DFT results

crystal & case & method & remark & result \\
\hline
amorphous In-Ga-Zn oxide (In:Ga:Zn = 3:1:1) & O atom (bonded to 3 In at 2.05 to 2.09 Å), defect-free, quenched sample 2 & LAK on r2SCAN geometries & such values missed their lab check; a learned potential made the glass & ¹⁷O quadrupolar coupling constant C_Q 3.23 MHz \\
amorphous 1:3:2 indium-gallium-zinc oxide & O atom (bonded to 2 Ga and 1 Zn at 1.85 to 1.96 Å), defect-free quenched configuration #3 & HSE06 on r2SCAN geometries & such values missed their lab check; a learned potential made the glass & ¹⁷O quadrupolar coupling constant C_Q 3.99 MHz \\
amorphous Ga2O3 & O atom (bonded to 3 Ga; 3.27 Å from the defect) at an O vacancy (charge 0; the missing O was bonded to 3 Ga; nearest metals Ga at 1.5 Å, Ga at 1.6 Å, Ga at 2.2 Å, Ga at 3.4 Å and Ga at 3.5 Å) & DFT-r2SCAN & such values missed their lab check; a learned potential made the glass & ¹⁷O quadrupolar coupling constant C_Q 4.76 MHz; EFG asymmetry parameter η 0.53 \\
amorphous 1:3:6 indium-gallium-zinc oxide & O atom (bonded to 1 Ga and 2 Zn; to 2 Ga and 2 Zn without the defect; 1.87 Å from the defect) at interstitial H (charge -1; as a hydroxyl; nearest metals Ga at 2.3 Å, Zn at 2.4 Å, Zn at 2.5 Å, Zn at 2.6 Å and Zn at 2.6 Å) & HSE06 on r2SCAN geometries & such values missed their lab check; a learned potential made the glass; metals trap two of the electrons, and in HSE06 such forms are almost never as stable as charge +1; includes a lasting rearrangement of the glass & ¹⁷O quadrupolar coupling constant C_Q 4.81 MHz \\
low-density a-InGaZnO4 (ρ = 4.75 g/cm³) & O atom (bonded to 2 Ga and 1 Zn at 1.83 to 1.94 Å), defect-free quenched configuration #7 & DFT-r2SCAN & such values missed their lab check; a learned potential made the glass & ¹⁷O quadrupolar coupling constant C_Q 5.70 MHz; EFG asymmetry parameter η 0.13 \\
amorphous oxide of Ga and Zn in the atomic ratio 1:5 & O atom (bonded to 4 Zn; 3.33 Å from the defect) at interstitial H (charge -1; as H on metal; nearest metals Zn at 1.7 Å, Zn at 1.8 Å, Zn at 2.6 Å, Zn at 3.3 Å and Zn at 3.3 Å) & HSE06 on r2SCAN geometries & such values missed their lab check; a learned potential made the glass; usually not the lowest form at this charge & ¹⁷O quadrupolar coupling constant C_Q 1.69 MHz \\
amorphous oxide of In and Zn in the atomic ratio 5:1 & O atom (bonded to 3 In and 1 Zn; 3.75 Å from the defect) at interstitial H (charge +1; as a hydroxyl; nearest metals Zn at 2.2 Å, In at 2.5 Å, In at 2.5 Å, Zn at 2.7 Å and In at 2.8 Å) & DFT-r2SCAN & such values missed their lab check; a learned potential made the glass & ¹⁷O quadrupolar coupling constant C_Q 1.81 MHz; EFG asymmetry parameter η 0.81 \\
amorphous In2O3 (a-In2O3) & O atom (bonded to 3 In; to 4 In without the defect; 1.65 Å from the defect) at an O vacancy (charge +2; the missing O was bonded to 4 In; nearest metals In at 1.9 Å, In at 2.3 Å, In at 2.6 Å, In at 2.8 Å and In at 3.0 Å) & HSE06 on r2SCAN geometries & such values missed their lab check; a learned potential made the glass & ¹⁷O quadrupolar coupling constant C_Q 3.62 MHz \\
amorphous 2:1:1 indium-gallium-zinc oxide & O atom (neighbours Ga at 1.86 Å (which has 4 O), Ga at 1.94 Å (5 O), Ga at 2.13 Å (5 O), Zn at 2.17 Å (5 O); 3.79 Å from the defect) at an O vacancy holding one H (charge +1; as H on metal; the missing O was bonded to 1 In, 1 Ga and 2 Zn; nearest metals In at 1.9 Å, Zn at 2.0 Å, Zn at 2.1 Å, Ga at 2.2 Å and Ga at 3.6 Å) & LAK on r2SCAN geometries & such values missed their lab check; a learned potential made the glass & ¹⁷O quadrupolar coupling constant C_Q 3.44 MHz; EFG asymmetry parameter η 0.34 \\
amorphous oxide of In and Ga in the atomic ratio 3:1 & O atom (bonded to 4 In; 3.49 Å from the defect) at interstitial H (charge -1; as H on metal; nearest metals In at 1.8 Å, In at 2.1 Å, In at 3.1 Å, In at 3.5 Å and In at 3.7 Å) & HSE06 on r2SCAN geometries & such values missed their lab check; a learned potential made the glass; usually not the lowest form at this charge & ¹⁷O quadrupolar coupling constant C_Q 1.65 MHz \\
amorphous 1:1:4 indium-gallium-zinc oxide & O atom (bonded to 1 In, 1 Ga and 1 Zn; to 1 In, 1 Ga and 2 Zn without the defect; 1.62 Å from the defect) at interstitial H (charge +1; as a hydroxyl; nearest metals Zn at 2.3 Å, Ga at 2.4 Å, Ga at 2.7 Å, Zn at 2.8 Å and Zn at 3.2 Å) & LAK on r2SCAN geometries & such values missed their lab check; a learned potential made the glass; includes a lasting rearrangement of the glass & ¹⁷O quadrupolar coupling constant C_Q -2.70 MHz \\
amorphous oxide of In and Zn in the atomic ratio 1:3 & O atom (bonded to 1 In and 3 Zn at 1.97 to 2.21 Å), defect-free quenched configuration #1 & DFT-r2SCAN & such values missed their lab check; a learned potential made the glass & ¹⁷O quadrupolar coupling constant C_Q 3.15 MHz; EFG asymmetry parameter η 0.88 \\